Calculated properties

PBEsol on HSE06 geometries predicts that the (Ti_Mg + Vac_O) complex in MgO (charge -1, spin 3/2, about C4v symmetry, nucleus: Mg with 5 O at 2.12 to 2.13 Å, 3.92 Å from the atom with the most spin) (remark: not a gapped ground state in this method) has a ²⁵Mg nuclear quadrupole coupling constant of 1.36 MHz and an atomic spin population (Voronoi partitioning) of -0.026 electrons.
DFT-HSE06 predicts that the (C_O + Mg_Hf) complex in HfZrO4 (Pc) (polar orthorhombic phase, Hf and Zr in alternate (001) planes, charge -1, spin 1/2, on the O site with 2 Hf and 1 Zr at a mean 2.11 Å, about C1 symmetry, nucleus: Mg with 6 O at 1.96 to 2.44 Å and 1 C at 2.33 Å, part of the defect, 2.33 Å from the atom with the most spin) has a ²⁵Mg nuclear quadrupole coupling constant of -8.70 MHz, a quadrupolar asymmetry parameter ηQ of 0.85, an atomic spin population (Voronoi partitioning) of 0.016 electrons, a spin-up minus spin-down s occupation in the atom's PAW sphere of -0.001 electrons, a local p-channel spin population (PAW-sphere projection) of 0.001 electrons and a Nd↑ − Nd↓ in the atom's PAW sphere of 0.002 electrons.